DFT results

At the BEEF-vdW on rev-vdW-DF2 geometries level, an ordered monolayer of the aminosilane C8H21NSi (O-H* + R-SiMe2(NMe2) → O-SiMe2R* + HNMe2, R = butyl) on α-quartz SiO2(0001) with 9.7 geminal silanols per nm² (remark: this kind of calculation missed its lab check) shows a surface density that minimises the energy per adsorbed molecule (1.95, 2.44 and 3.25 compared) of 1.95 molecules/nm².
At the r²SCAN+rVV10 on rev-vdW-DF2 geometries level, an ordered monolayer of the thiol C11H24OS (R-SH → RS* + ½ H2, R = 11-hydroxyundecyl) on bare Co(0001) (remark: this kind of calculation missed its lab check) shows a surface density that minimises the energy per adsorbed molecule (3.81, 4.76 and 5.44 compared) of 5.44 molecules/nm².
According to rev-vdW-DF2, an ordered monolayer of the carboxylic acid C9H18O2 (R-COOH → RCOO* + ½ H2, R = octyl) on clean copper (100) surface (remark: this kind of calculation missed its lab check) has a surface density that minimises the energy per adsorbed molecule (3.94, 4.51 and 5.26 compared) of 4.51 molecules/nm².
At the optB88-vdW on rev-vdW-DF2 geometries level, an ordered monolayer of the phosphonic acid C4H11O3P (R-PO(OH)2 → RPO3H* + H*, R = butyl, H* on a surface anion) on bare monoclinic HfO2(001) substrate (remark: this kind of calculation missed its lab check; at one density or more, includes a rearrangement of the surface; at one density or more, protons moved, so the layer isn't quite the equation's product) shows a surface coverage giving the lowest energy per molecule, out of 2.53 and 3.79 of 2.53 molecules/nm².